First-principles data

DFT-r2SCAN run on CaV₄Se₈ [F-43m] finished: largest atom-resolved magnetic moment = 1.64 μ_B, μ_0M_s = 0.23 T, ferromagnetic stabilization energy relative to the lowest competing magnetic order = 26 meV per magnetic atom
DFT-r2SCAN run on ScPdSi(112) surface [Pnma] finished: specific surface energy = 1.60 J/m2
DFT-r2SCAN run on TiV₆Cr [Pm-3] finished: ΔEf = 0.10 eV atom⁻¹
r2SCAN, for one domain at 0 K run on magnesium zirconium trioxide (MgZrO₃) [R3c] finished: absolute c-axis piezoelectric strain coefficient d33 = 1.4 pC/N
DFT-r2SCAN run on Zr₃GeO₈ [I-42m] finished: ΔEf = -3.27 eV atom⁻¹
r2SCAN, from the optical spectrum run on Sc2ZrCd [P4/mmm] finished: ħω_p (Drude) = 3.29 eV
Boltzmann equation in r2SCAN+rVV10 run on ZnSnSbP [Cc] finished: coherence fraction κC/(κP + κC) at room temperature from r2SCAN BTE calculations = 1.00 %, r2SCAN+rVV10 anisotropy ratio (max/min) of the lattice thermal conductivity at room temperature = 1.04, smallest principal value of the lattice thermal conductivity tensor at room temperature from r²SCAN with van der Waals interactions = 13.16 W/m·K, mean relative phonon linewidth at room temperature (dispersion-corrected r2SCAN) = 0.5 %, lattice thermal conductivity (κxx + κyy + κzz)/3 at room temperature (r2SCAN, BTE) = 13.40 W/m·K
DFT-r2SCAN run on Ca₃FeRhO₆ [R-3c] finished: G = 68 GPa, Young's modulus (Y) = 174 GPa
r2SCAN+U run on BiCo₂BP₂O₁₀ [P2₁/m] finished: bulk modulus K = 117 GPa
DFT-r2SCAN run on ordered ZnTe₀.₈S₀.₂ [Imm2] finished: κL along a at room temperature (BTE, r2SCAN) = 9.49 W/m·K, lattice thermal conductivity along the b axis at room temperature (BTE, r2SCAN) = 7.68 W/m·K, lattice thermal conductivity along the c axis at room temperature (BTE, r2SCAN) = 8.54 W/m·K, phonon mean free path at 50% cumulative lattice thermal conductivity at room temperature (BTE, r2SCAN) = 183.8 nm, isotopically pure average lattice thermal conductivity at room temperature (r2SCAN, BTE) = 8.81 W/m·K, τ_4ph⁻¹/τ_tot⁻¹ for heat-carrying modes (r2SCAN-BTE, T = 300 K) = 14.0 %
DFT-r2SCAN run on Sc6SbO12 [R-3] finished: volume = 11.4 Å³/atom
r2SCAN+U run on Cu₂MgO₄(105) surface [I4₁/amd] (remark: may be polar) finished: specific surface energy = 1.04 J/m2
r2SCAN+rVV10 run on BiPtSbO₆ [P-31c] finished: density ρ = 8.68 g cm⁻³, ΔE vs. competing phases = 22 meV atom⁻¹, atomization energy per atom = 4.44 eV atom⁻¹
r2SCAN+rVV10 run on Ba3OTe [Pm-3m] finished: ΔEf = -1.81 eV atom⁻¹
DFT-r2SCAN run on Mg₂Pt₂Ga(010) surface [C2/c] finished: specific surface energy = 1.21 J/m2
DFT-r2SCAN run on Ti₅CN₄(31-2) surface [C2/m] finished: work function = 2.97 eV
r2SCAN+rVV10 run on DyAlCO [P6₃mc] finished: ΔEf = -1.89 eV atom⁻¹
r2SCAN+rVV10 run on rhombohedral Bi2Se3 [R-3m] finished: ΔEf = -0.43 eV atom⁻¹; vs experiment: formation enthalpy = -33.9 kcal/mol (298 K, vapour pressure)
DFT-r2SCAN run on Sc₇Ni₂Te₂ [Imm2] finished: plasma frequency anisotropy ωp,mid/ωp,max along the principal axes = 0.26, solar absorptance αs (flat surface) = 52 %, visible light transmittance of a film 10 nm thick = 36 %, quasi-static Q_LSPR (−ε1/ε2) at 633 nm = 0.00, optical reflectivity at a wavelength of 633 nm = 42 %, ΔR between polarizations at 633 nm = 6 points
DFT-HSE06 run on Sr₂AsBr [R-3m] finished: calculated smallest direct band-gap energy Eg,dir = 2.08 eV
phonons at Γ and the response to a field (r2SCAN+rVV10) run on MgTeO₄ [P2/c] finished: static dielectric constant used in AMSET = 9.6, effective polar-mode energy Epo = 73 meV
DFT-r2SCAN run on Cd2Ge3O8 [P4332] finished: ΔEf = -1.65 eV atom⁻¹
DFT-HSE06 run on Zn₂OTe [I-42d] finished: frequency of the highest optical mode at Γ calculated with the HSE06 hybrid functional, neglecting LO–TO splitting = 419 cm⁻¹, IR intensity of the strongest mode (HSE06) = 1019 km/mol per formula unit, total IR intensity per unit volume (HSE06) = 31.29 km/mol per Å³, strongest IR line intensity normalized to the sum of all IR intensities, calculated with HSE06 = 44 %, wavenumber of the most intense infrared band calculated with HSE06 = 376 cm⁻¹
r2SCAN, intrinsic part, bands filled at 300 K run on CaPd3O4 [Pm-3n] finished: r²SCAN intrinsic SHC for a spin current polarized along its flow direction = 0 ħ/e S/cm, spin Hall conductivity σSH from the r2SCAN meta-GGA = 217 ħ/e S/cm